beta-Ga2O3 (C2/m), Fe on Ga's site next to Li on Ga's site, charge -2, spin 5/2, on the Ga site with 6 O at a mean 2.00 Å and the Ga site with 6 O at a mean 2.00 Å, about C1 symmetry, nucleus: O with 1 Ga at 1.79 Å, 1 Fe at 1.86 Å and 1 Li at 2.06 Å, 1.86 Å from the atom with the most spin by HSE06 => principal ¹⁷O hyperfine value (smallest in size) -11.2 MHz, principal ¹⁷O hyperfine value (middle in size) -15.4 MHz, principal ¹⁷O hyperfine value (largest in size) -19.7 MHz, core-polarization part of the isotropic ¹⁷O hyperfine coupling 6.14 MHz
InP, selenium–hydrogen defect pair (Se(P)–H(i)), energetically preferred configuration in each charge state by HSE06 (remark: the pair may not be bound) => transition level above valence band (+2/0) 0.82 eV, pressure coefficient of the transition level's height above the valence band (+2/0) -42 meV/GPa, pressure coefficient of the transition level's depth below the conduction band (+2/0) 131 meV/GPa
wurtzite Al0.86Sc0.14N(0001) sandwiched between short-circuited N-terminated WN(0001) electrodes, 8 cation planes thick, ordered alloy with zigzag chains of the rarer cation, NiAs-type WN strained to fit the film, abrupt single-domain model, at the interface that the polarization points away from by r2SCAN+rVV10 (remark: not checked against measurements; an electrode reconstructed) => areal density of contacts from the film's N to the electrode's N 6.6 per nm², shortest length of contacts from the film's N to the electrode's N 1.43 Å, mean length of contacts from the film's N to the electrode's N 1.44 Å, areal density of contacts from the film's Al to the electrode's N 3.3 per nm², shortest length of contacts from the film's Al to the electrode's N 2.08 Å, mean length of contacts from the film's Al to the electrode's N 2.10 Å
ordered AlSb0.125As0.875 (F-43m), sulfur replacing arsenic (S(As)), ordered alloy, 24g site with 4-fold Al coordination, mean distance 2.47 Å, atoms exchanged with the pure elemental phases by HSE06 (remark: not checked against measurements) => formation energy with Fermi level in mid gap -0.45 eV, most stable charge with Fermi level in mid gap 1 e, formation energy with Fermi level at valence band top (charge +1) -1.28 eV
a shorted capacitor of wurtzite Al0.67Sc0.33N (0001) between Ti-ended TiN(111) electrodes, 8 cation planes thick, ordered alloy with zigzag chains of the rarer cation, rock-salt TiN strained to fit the film, abrupt single-domain model, with Sc in place of all the outermost cations at its top interface, polarized toward the top interface by TASK on r2SCAN+rVV10 geometries (remark: the same calculation in HSE06 missed its lab check; the electrode is strained by up to 5.6%) => electron barrier (interface that the polarization points away from) 0.80 eV, electron barrier (interface that the polarization points toward) 1.81 eV, hole barrier (interface that the polarization points away from) 3.14 eV, hole barrier (interface that the polarization points toward) 2.14 eV
one F atom on free-standing monolayer 1H-MoS2 with one S vacancy in the upper face by transition-state theory on rev-vdW-DF2 on r2SCAN+rVV10 geometries (remark: not checked against measurements; bonds of the sheet break open; the atom probably desorbs more easily than it passes; rough, by a factor of ten or more; no tunnelling) => log10 of the rate of crossing the barrier through the sheet in s⁻¹ (from where it lands from above, 25 °C) -83.6, log10 of the rate of crossing the barrier through the sheet in s⁻¹ (from where it lands from above, 400 °C) -29.9
substitutional Ru on Rh sites at the RhAl(110)/O-terminated α-quartz SiO2(0001) coincidence interface, area per solute 1.25 nm², supercell with 10:6 surface cells, rotation angle 0°, in-plane strains in SiO2 of 0.9% and -1.1% by r²SCAN (remark: not checked against measurements; an idealized interface, with no sites tried inside the SiO2; the partner has distorted) => segregation energy from a substitutional site in bulk RhAl (negative if bound) (most stable site) 0.29 eV
elementary step WCl5* → WCl4* + Cl* on the Si termination of tetragonal WSi2(112) at 5.6 nm⁻² I precoverage, slab cell with a surface area of 1.24 nm² by r2SCAN+rVV10//rev-vdW-DF2 (remark: the same calculation in rev-vdW-DF2 missed its lab check on clean surfaces' barriers; the layer has a lower arrangement that the search missed; the surface itself rearranges; the layer rearranges into a higher form than its reference, and a lower one may exist; may include a further rebuilding of the surface; it binds differently on the clean surface) => energy of the transition state less that on the clean surface, both relative to the gas 2.67 eV
amorphous In-Ga-Zn oxide (In:Ga:Zn = 1:2:1), Zn atom (bonded to 4 O; 3.68 Å from the defect) at an O vacancy (charge 0; the missing O was bonded to 2 Ga and 1 Zn; nearest metals Zn at 1.6 Å, Ga at 1.7 Å, Ga at 2.3 Å, Ga at 2.8 Å and Zn at 3.7 Å) by r²SCAN (remark: such values missed their lab check; a learned potential made the glass) => quadrupole coupling C_Q of ⁶⁷Zn -27.0 MHz, field-gradient asymmetry η 0.45
zinc-blende CdTe (F-43m), In on Cd's site next to Na on Cd's site, charge 0, atom: Te with 1 In at 2.78 Å, 2 Cd at 2.85 Å and 1 Na at 2.98 Å, 2.8 Å from the defect by PBEsol ΔSCF on r2SCAN geometries (remark: such values missed their lab check, which had only other elements) => core-level Te 3d binding-energy shift (relative to the perfect crystal) -0.04 eV
amorphous InGaZnO4 with 6.9 OH per nm², O atom (in C6H19N3OTa; bonded to H and Ta) of the adsorbed product of the step O-Ta(NMe2)4* + H2O → O-Ta(NMe2)3(OH)* + HNMe2 (earlier: Ta(NMe2)5 binds at O-H and loses NMe2 as HNMe2), coverage 0.86 per nm² by r2SCAN ΔSCF on r2SCAN+rVV10 geometries (remark: not checked against measurements; one small patch, and a learned potential made the glass; the surface is metastable, as it has a lower form; the product may have lower forms) => core-level O 1s binding-energy shift (relative to O bonded to 2 H in gaseous H2O) -3.64 eV, initial-state part of the O 1s shift (relative to O bonded to 2 H in gaseous H2O) -0.46 eV, final-state (screening) part of the O 1s shift (relative to O bonded to 2 H in gaseous H2O) -3.18 eV
a-In–Ga–Zn–O with cation ratio In:Ga:Zn = 2:1:3, In atom (bonded to 5 O and 1 H; to 6 O without the defect; 1.98 Å from the defect) at an O vacancy holding one H (charge +1; as H on metal; the missing O was bonded to 3 In and 1 Zn; nearest metals In at 2.0 Å, In at 2.1 Å, Zn at 2.5 Å, In at 2.6 Å and Zn at 3.2 Å) by r²SCAN (remark: such values missed their lab check, which had only other elements; a learned potential made the glass) => quadrupole coupling C_Q of ¹¹⁵In 98 MHz, field-gradient asymmetry η 0.63
diamond cubic Si (Fd-3m), Sb on Si's site next to interstitial C, in its lowest form at each charge by HSE06 => change in formation energy at a hydrostatic volume change of -1.5% (charge -1, Fermi level at the valence band top) 150 meV, change in formation energy at a hydrostatic volume change of +1.5% (charge -1, Fermi level at the valence band top) -148 meV, change in formation energy at -2% biaxial strain in the (001) plane in the most favourable orientation (charge -1, Fermi level at the valence band top) -260 meV, change in formation energy at -1% strain under uniaxial stress along [110] in the most favourable orientation (charge -1, Fermi level at the valence band top) -144 meV, change in formation energy at +1% strain under uniaxial stress along [110] in the most favourable orientation (charge -1, Fermi level at the valence band top) -153 meV
(100) surface of β-ZrF4 with one ZrF4 unit added, reaction Zr(OH)2* + F* + H2O(g) → Zr(OH)3* + HF(g) at the added Zr atom (originally bonded to 6 F), 1.54 nm² slab cell by HSE06-D3(BJ)//r2SCAN+rVV10 (remark: not checked against measurements) => reaction energy of the ligand's uptake 0.30 eV
platinum thermal ALD on the Pt(111) surface by alternating PtF6 and CH3OH pulses, doses: 10 Pa for 2 s then 100 Pa for 10 s, with 5 s purges by a mean-field microkinetic model on rev-vdW-DF2 (worse than guessing on published processes) (remark: this model missed its lab check; depends on steps whose barriers are unknown; by-products leave only because the model's crowding weakens their binding; self-limited growth) => net Pt growth per cycle (100 °C) 3.2 atoms/nm²
one N atom on suspended single-layer hexagonal BN containing a one-ring (six-atom) vacancy with 6 edge atoms each passivated by a single H by r2SCAN+rVV10 (remark: r2SCAN+rVV10 missed the one such barrier measured; the atom probably desorbs more easily than it passes; assumes that the spin changes freely; changing places with one of the sheet's atoms may be far easier; a lower state that displaces an atom of the sheet isn't counted) => barrier to pass through the sheet from its deepest site 1.28 eV
m-HfO2, lanthanum–niobium defect pair (La(Hf)–Nb(Hf)), charge +1, spin 1/2, about C1 symmetry, nucleus: Nb with 7 O at 1.87 to 2.27 Å, part of the defect, 4.62 Å from the atom with the most spin by PBEsol on HSE06 geometries (remark: not checked against measurements; the sign means little, as η is near 1) => quadrupole coupling eQVzz/h of ⁹³Nb 72.7 MHz
C2H5* dissociation into CH3* and CH2* on the Co/Si-terminated CoSi2(110) surface by harmonic transition-state theory on RPBE//rev-vdW-DF2 => log10 of the forward rate constant in s⁻¹ (200 °C) -2.9, log10 of the forward rate constant in s⁻¹ (300 °C) -0.1, log10 of the forward rate constant in s⁻¹ (400 °C) 1.8, log10 of the backward rate constant in s⁻¹ (300 °C, per site at unit coverages) -1.6
reaction Ru(acac)2(CO)2* → Ru(acac)(CO)2* + acac* on Al-terminated RuAl(100), acac: acetylacetonate by optB88-vdW//rev-vdW-DF2 (remark: the same calculation in rev-vdW-DF2 missed its lab check; the barrier may be far too high, as the path may not begin at the reactant's lowest pose) => activation barrier from the adsorbed reactant 1.05 eV
the aqueous cleavage of the Ga-Sb bond of GaCl2(H2O)-SbH2 (a cluster model of GaSb) by H3PO4, 3 further explicit waters, etchant at 1 mol/L, a path on which the metal first binds the new group by ωB97M-V/C-PCM//B3LYP-D4 (remark: this method missed its lab check; includes the metal's uptake of water; the metal may hold too few waters) => Gibbs energy of the product complex relative to the separated reactants (25 °C) 1.7 kJ/mol
Ge at the Σ5 (210)[001] symmetric tilt grain boundary in fcc Rh, one solute atom per 0.81 nm² by r²SCAN (remark: not checked against measurements; the host has moments that may be an artifact) => free-surface segregation energy from a substitutional site in bulk Rh (negative if bound) (solute left where the cleavage finds it) -1.64 eV
otherwise bare AlAs(110), reaction AsH3(g) + CH3* → AsH2* + CH4(g) (exchange with a surface group; the molecule's H atom bonds to the surface group's C atom, and the rest of the molecule stays on the surface) at a surface Al atom, H* on an As next to the site, 1.36 nm² cell by rev-vdW-DF2//r2SCAN+rVV10 (remark: not checked against measurements) => activation barrier (from the adsorbed state) 0.89 eV, transition-state energy (relative to the separated reactants) 0.15 eV, reverse barrier (from the adsorbed products) 1.08 eV
CHC on the Ni-terminated (100) surface of δ-Ni2Si (axes b < a < c) bearing 19.1 Si atoms per nm², slab cell with a surface area of 1.05 nm² by rev-vdW-DF2 (remark: the surface itself rearranges; the layer rearranges into a lower form than its reference; an adsorbed state may be short-lived) => shortest bond from adsorbate C to surface Si 1.91 Å, C-C bond length within the adsorbate 1.51 Å, C-H bond length within the adsorbate 1.10 Å
a parallel bilayer of CdI2-type ZnBr2 on GaSe sliding from AbbA BcA to AbbA CaB stacking, sites lettered from the bottom, anions in capitals, strained to a common lattice by r2SCAN+rVV10 (remark: not checked against measurements) => lattice constant 3.741 Å, biaxial strain of the GaSe layer -0.26 %, biaxial strain of the CdI2-type ZnBr2 layer 0.46 %, change in the electrostatic potential step (vacuum above minus below) 18.0 mV, switchable 2D polarization (half the magnitude of the change in the vertical dipole per area) 0.080 pC/m, interlayer binding energy (in AbbA BcA stacking) 13.62 meV/Å²
zinc-blende ZnSe (F-43m), Al on Zn's site next to N on Se's site, charge 0, C3v symmetry, local vibrational mode: the 3rd highest of 4 by RPBE at r2SCAN's lattice => harmonic wavenumber (64-site cell, one k-point) 327 cm-1
amorphous In-Zn-O with In:Zn = 1:3, O atom (of a hydroxyl; neighbours Zn at 1.99 Å (which has 4 O), Zn at 1.99 Å (3 O), Zn at 2.25 Å (4 O); H at 0.993 Å; 0.99 Å from the defect) at an O vacancy holding two H (charge +2; as one H on metal and a hydroxyl; the missing O was bonded to 4 Zn; nearest metals Zn at 1.9 Å, Zn at 1.9 Å, Zn at 2.1 Å, Zn at 3.2 Å and Zn at 3.4 Å) by HSE06 on r2SCAN geometries (remark: such values missed their lab check; a learned potential made the glass; the sign means little, as η is near 1) => quadrupole coupling C_Q of ¹⁷O -4.56 MHz, field-gradient asymmetry η 0.92
TiCl4* → TiCl3* + Cl* on Si-terminated C54-TiSi2(111) with preadsorbed CH3 at 8.8 nm⁻², slab cell with a surface area of 1.36 nm² by optB88-vdW//rev-vdW-DF2 (remark: the same calculation in rev-vdW-DF2 missed its lab check on clean surfaces' barriers; the surface itself rearranges; may include a further rebuilding of the surface) => energy of the transition state relative to the gas-phase reactant 0.97 eV
fluorinated α-Al2O3(0001), with 5.1 terminal F and 5.1 bridging F per nm², etch step *AlF2 + HCl(g) → *AlF2-Cl + H (on 1 O) (HCl splitting its H-Cl bond), 1.37 nm² cell by transition-state theory on HSE06-D3(BJ)//r2SCAN+rVV10 (remark: not checked against measurements) => log10 of the rate of crossing the barrier in s⁻¹ (from the gas at 1 Torr, per free site, 25 °C) -3.1, log10 of the rate of crossing the barrier in s⁻¹ (from the gas at 1 Torr, per free site, 250 °C) -0.7, log10 of the rate of crossing the barrier in s⁻¹ (from the gas at 1 Torr, per free site, 600 °C) 0.7, log10 of the rate constant of crossing the barrier in s⁻¹ (from the adsorbed state, 25 °C) 1.1, log10 of the rate constant of crossing the barrier in s⁻¹ (from the adsorbed state, 250 °C) 6.0, log10 of the rate constant of crossing the barrier in s⁻¹ (from the adsorbed state, 600 °C) 8.7
gaseous BF2(OH), name: difluoro(hydroxy)borane by binary-encounter-Bethe (BEB) theory on G0W0 levels//ωB97X-D3(BJ) (remark: not checked against measurements) => total electron-impact ionization cross section at 15 eV 0.0411 Å², total electron-impact ionization cross section at 20 eV 0.696 Å², total electron-impact ionization cross section at 30 eV 2.42 Å², total electron-impact ionization cross section at 50 eV 4.34 Å², total electron-impact ionization cross section at 70 eV 5.16 Å², total electron-impact ionization cross section at 100 eV 5.53 Å²
GaN, tin–nitrogen defect pair (Sn(Ga)–N(i)), energetically preferred configuration in each charge state by r²SCAN (remark: the pair may not be bound; not checked against measurements) => lowest principal value of the elastic dipole (positive if it expands the crystal) (charge +1, Fermi level at the valence band top) 15.9 eV, middle principal value of the elastic dipole (positive if it expands the crystal) (charge +1, Fermi level at the valence band top) 21.7 eV, highest principal value of the elastic dipole (positive if it expands the crystal) (charge +1, Fermi level at the valence band top) 33.0 eV
TiAlN2 (I41/amd), Cl migration by the interstitial mechanism, at rest Cl takes a site of N and pushes that atom out, in the slowest direction, along [001] by r2SCAN+rVV10 + harmonic transition-state theory on rescaled r2SCAN geometries and vibrations (remark: not checked against measurements; the small cell strains the interstitial, raising its energy; the small cell strains the saddle, raising its energy; a lower path may have been missed; most of the impurity would be trapped at vacancies, so a measured diffusivity would be lower) => log10 of the diffusivity in m²/s (100 °C) -60.6, log10 of the diffusivity in m²/s (400 °C) -36.5, log10 of the diffusivity in m²/s (800 °C) -25.4, activation energy of diffusion (Arrhenius slope at 400 °C) 3.99 eV, log10 of the diffusion prefactor D0 in m²/s (400 °C) -6.7
O2* → 2 O* over diene-covered Ru(10-15) at a dmbd density of 1.2 nm⁻², 1.69 nm² cell, dmbd: 2,3-dimethylbutadiene by optB88-vdW//rev-vdW-DF2 (remark: the same calculation in rev-vdW-DF2 missed its lab check on clean surfaces' barriers; an adsorbed state may be short-lived; it may split as it lands) => activation barrier from the adsorbed reactant 0.00 eV